DFT results

Formula  System  Theory  Remark  Effective phonon energy at charge +2, +2/+1 configuration coordinate [meV]  Structural relaxation energy of the q = +1 state from the atomic positions of the q = +2 state [eV]  Electron–phonon coupling strength (Huang–Rhys factor) in charge state +1, from the geometry of charge state +2  Effective phonon energy at charge +1, +2/+1 configuration coordinate [meV]  Full width at half maximum of the emission band at 0 K for electron capture at charge +2 [eV]
anatase (titanium(IV) oxide)  vanadium-on-titanium substitution, total spin moment of 1 μB in the +2 charge state and 0 μB in the +1 charge state  HSE06  the same atoms are lower as another defect; such values missed their lab check  38  1.45  29  45  0.63